Within HISS, near-interfacial V_O defect with one F atom added, a-SiO2 on a-InGaZnO4, model #2 (depth in a-SiO2 = 5.7 Å, relative to interface 1) (remark: one site in one model; shallow levels aren't counted) is found to have a stable charge q between the valence and conduction band edges of a-InGaZnO4 of 1 e.
N_O-F complex near the a-Al2O3/a-InGaZnO4 interface (depth in a-InGaZnO4 = 0.2 Å, relative to interface 1) was studied in DFT-HSE06 (remark: one site in one model; shallow levels aren't counted; includes a wider rearrangement of the stack; its depth differs with its charge), where its stable charge q between the valence and conduction band edges of a-InGaZnO4 equals 4 e.
Within DFT-HSE06, tin substituting for gallium near the interface of amorphous HfO2 on amorphous InGaZnO4 (site in the amorphous InGaZnO4 film, 3.3 Å off interface 1, CN = 4 (O)) (remark: one site in one model; shallow levels aren't counted; includes a wider rearrangement of the stack) is found to have a stable charge q between the valence and conduction band edges of a-InGaZnO4 of 1 e.